Simulation summary

Crystal	Method	Result
wurtzite-derived Mg₂PN₃(100) on top of cubic PbSe(110)	r²SCAN+rVV10	work of separation 0.74 J/m²; shortest distance across 2.34 Å; interface dipole -1.03 eV
V₃Pd/ZnO(101̄0) Schottky contact	r2SCAN	interface energy 1.14 J/m²